Q: What does GLLB-SC give for Hg2SiTe4 [I-42m]?
A: The mean electron effective mass is 0.11 electron masses.